Q: What does r2SCAN+U+rVV10 give for trigonal TiO7N2 (space group P31)?
A: The mean atomic volume is 10 A^3/atom.

Task: estimate the DFT (r2SCAN) result for rhombohedral Sn2TaZr2C2 (space group R-3m).
Answer: mean atomic volume 17 A^3/atom